{"formula": "La3InO6", "sg": "Cmc21, no. 36", "xc": "DFT (r2SCAN)", "magnetization M [Bohr magnetons per atom]": 0.00}
{"formula": "BaSrHfSnO6", "sg": "F-43m, no. 216", "xc": "hybrid DFT (HSE06)", "magnetization M [Bohr magnetons per atom]": 0.00}
{"formula": "Ag16ScIn7B8S32", "sg": "I-4, no. 82", "xc": "hybrid DFT (HSE06)", "magnetization M [Bohr magnetons per atom]": 0.00}
{"formula": "GdBiTe3", "sg": "R3m", "xc": "r2SCAN+rVV10", "magnetization M [Bohr magnetons per atom]": 0.00}